Q: What does DFT-r2SCAN give for tetragonal Sr$_4$BiNTe [P4/nmm] (temperature: 600, carriers: holes, doping: 19)?
A: The ratio of the best axis's peak power factor with holes at 600 K by AMSET to the worst axis's at that doping is 12.2, the peak figure of merit with holes at 600 K for an assumed lattice is 0.20, the holes' deformation potential is 1.3 eV and the electronic permittivity, as AMSET was given it is 7.0.

Task: estimate the DFT-r2SCAN result for hexagonal Ba$_3$Ir(CN)$_3$ [P6$_3$/m] (temperature: 600, carriers: holes, doping: 19).
Answer: ratio of the best axis's peak power factor with holes at 600 K by AMSET to the worst axis's at that doping 11.8, peak figure of merit with holes at 600 K for an assumed lattice 0.22, holes' deformation potential 1.7 eV, electronic permittivity, as AMSET was given it 5.6, static permittivity, as AMSET was given it 13.4 and polar phonon's effective energy 27 meV